Simulation summary

Cs2PtHg (P-3m1) | r2SCAN+rVV10 | computed band-gap energy: 0.00 eV